{"formula": "non-polar orthorhombic (Pbcn) HfO2 with N on 1.56% of the anion sites and H on 1.56% of the anion sites", "case": "stress-free, Hf32O62NH cell", "xc": "r2SCAN+rVV10", "CN_eff(H)": 2.9, "mean bond length at H sites [angstrom]": 2.200}